{"compound": "otherwise Cl-covered Si(001)-2×1", "system": "reaction PCl3(g) → PCl2* + Cl* (dissociative adsorption) at the two atoms of one dimer (bare Si and bare Si), 2.36 nm² cell", "method": "r²SCAN+rVV10", "remark": "its k-points omit Γ, so the gap may be too wide", "highest occupied level of the slab relative to the vacuum level before the reaction [eV]": -6.06, "vacuum-aligned lowest empty level of the slab before the surface reaction [eV]": -4.90}
{"compound": "amorphous SiO2 surface bearing 4.1 OH groups per nm²", "system": "inhibitor layer of CF3COOH (bound by CF3COOH + OH* → C2O2F3* + H2O), 1.45 nm² cell, 0.7 molecules per nm²", "method": "r²SCAN+rVV10", "remark": "one patch of a glass that a learned potential made; the slab has a lower form", "highest occupied Kohn-Sham eigenvalue of the slab, measured from the vacuum level [eV]": -8.50, "lowest unoccupied eigenvalue of the slab, aligned to the vacuum level [eV]": -3.11}
{"compound": "NH2/NH-terminated β-Si3N4(0001) (6.0 NH2/nm², 6.0 NH/nm²)", "system": "etch step (*N)2(*NH)SiBr + H2O(g) → (*N)2SiBr(OH)···*NH2 (H2O adding across the Si-N back bond (to *NH)), 1.50 nm² cell", "method": "r²SCAN+rVV10", "highest occupied level of the slab relative to the vacuum level before reaction [eV]": -4.57, "LUMO level of the slab before the etch step (E_vac = 0) [eV]": -0.64, "dipole change Δμ per cell along the outward surface normal (TS minus starting surface) [e Å]": -0.02}